Crystal	Space group	Case	Functional	Result
Fe5Pt2PdNi2	Pmmm, orthorhombic	(110) slab, 4.3 Å film	DFT-PBEsol	work function 5.00 eV
La3AuAl3	C2/m	neutral Au-on-Al antisite (next to 2 Al), 42-atom cell	hybrid DFT (HSE06)	density of states within about 0.4 eV of the Fermi level 0.522 states/eV per atom
Rh3Ga	I4/mmm	(100) surface, 3.8 Å film	DFT-PBEsol	surface energy 2.33 J/m²
HfTiTa2Cr2	C2/m, monoclinic	-	PBEsol+DMFT	largest lasting moment of a d shell in the paramagnet 0.315 μB; largest instantaneous moment of a d shell 2.037 μB; mass enhancement of the quasiparticles 1.181